DFT results

[r2SCAN+D3(BJ)] Mo2SSe3 (space group P3m1), Se_S (q = 0) center, 24-atom cell, from the pure elements: energy of formation = 0.4 eV
[PET-OMat-S (machine-learned potential)] HfZr5C5 (space group P-1), v_Zr (q = 0) center (site 3 of 3), 33-atom cell, from the pure elements: energy of formation = 6.2 eV
[DFT (PBEsol)] Ge5Si2C (space group Cm), Ge_Si (q = 0) center (site 2 of 2), 32-atom cell, from the pure elements: energy of formation = 0.1 eV
[MACE-MPA-0+D3(BJ) (machine-learned potential)] barite (BaSO4), v_O (q = 0) center (site 2 of 3), 48-atom cell, from the pure elements: energy of formation = 3.0 eV
[HSE06 hybrid DFT] BaIn2O4 (space group Fd-3m), v_Ba (q = 0) center, 28-atom cell, from the pure elements (remark: doubtful: it includes the strain energy of another functional's geometry): energy of formation = 8.6 eV
[SevenNet-0 (machine-learned potential)] HfNiZn11 (space group P-1), v_Zn (q = 0) center (next to 2 Ni and 8 Zn), 26-atom cell, from the pure elements: energy of formation = 0.4 eV
[DFT (PBEsol)] Ir2CoPt (space group R3m), Co_Pt (q = 0) center, 36-atom cell, from the pure elements: energy of formation = 0.0 eV
[PET-OMAD-S (machine-learned potential)] Mg2NbIr (space group F-43m), Mg_Nb (q = 0) center, 64-atom cell, from the pure elements: energy of formation = -0.6 eV
[BEEF-vdW] Fe6Pt5Ni (space group Immm), v_Pt (q = 0) center (site 3 of 3), 36-atom cell, from the pure elements (remark: doubtful: it includes the strain energy of another functional's geometry): energy of formation = 1.8 eV
[PET-OMat-S (machine-learned potential)] Ga2NAs (space group Pmc21), As_Ga (q = 0) center (site 2 of 2), 32-atom cell, from the pure elements: energy of formation = 1.5 eV
[SCAN+rVV10] Ca2AuGa (space group P4/mmm), v_Ca (q = 0) center, 32-atom cell, from the pure elements (remark: doubtful: it includes the strain energy of another functional's geometry): energy of formation = 1.7 eV
[r2SCAN meta-GGA] KIO3 (space group R3), v_O (q = 0) center (site 3 of 4), 40-atom cell, from the pure elements: energy of formation = 1.7 eV
[r2SCAN+D3(BJ)] ZrTaSn2S8 (space group P2/m), v_S (q = 0) center (site 1 of 4), 24-atom cell, from the pure elements: energy of formation = 2.1 eV
[DFT-LDA] Nb4AlC2As (space group P-6m2), v_Nb (q = 0) center (site 1 of 2), 32-atom cell, from the pure elements (remark: doubtful: it includes the strain energy of another functional's geometry): energy of formation = 3.7 eV
[DFT-LDA] Fr2NaAsBr6 (space group Fm-3m), neutral Na vacancy, 40-atom cell, from the pure elements (remark: doubtful: it includes the strain energy of another functional's geometry): energy of formation = 3.6 eV
[r2SCAN+D3(BJ)] YInSe3 (space group R-3), v_In (q = 0) center, 30-atom cell, from the pure elements: energy of formation = 5.1 eV